Computed values

low-density amorphous InGaZnO4 (5.24 g/cm³), O atom (bonded to 2 In, 1 Ga and 1 Zn; 2.79 Å from the defect) at an O vacancy (charge +2; the missing O was bonded to 2 In and 2 Zn; nearest metals Zn at 2.3 Å, In at 2.5 Å, Zn at 3.1 Å, Ga at 3.3 Å and In at 3.3 Å) / DFT-r2SCAN (remark: such values missed their lab check; a learned potential made the glass) / ¹⁷O QCC (C_Q): -1.68 MHz / quadrupole asymmetry parameter η: 0.61